[DFT-r2SCAN] amorphous InGaZnO4 with a low mass density of 4.75 g cm⁻³, Ga atom (neighbours O at 1.82, 1.88 and 1.91 Å; H at 1.55 Å; nearest metal Zn at 2.96 Å; 1.55 Å from the defect) at an O vacancy holding one H (charge -1; as H on metal; the missing O was bonded to 2 In and 1 Ga; nearest metals Ga at 1.7 Å, In at 2.6 Å, Ga at 3.2 Å, Zn at 3.3 Å and In at 3.5 Å) (remark: not checked against measurements; a learned potential made the glass; it may ionize in a larger cell; metals trap two of the electrons, and in HSE06 such forms are almost never as stable as charge +1; without the cell's charged background, about 0.2 eV higher per unit of positive charge; with the core hole its sign may differ): Ga 1s binding energy shift without final-state effects, relative to the Ga average in the defect-free film = 0.05 eV, initial-state Ga 1s core-level shift (CLS) from the same atom's binding energy in the pristine structure = 0.05 eV